{"compound": "α-quartz SiO₂(0001) with a surface F density of 9.7 nm⁻²", "system": "etch step (*O)2SiF2 + CF4(g) → (*O)SiF3 + *OCF3 (CF4 breaking the Si-O back bond), periodic slab with a lateral area of 1.44 nm²", "method": "r²SCAN+rVV10", "remark": "so low a frequency is only rough", "lower limit of the transition-state imaginary vibrational frequency [cm⁻¹]": 132}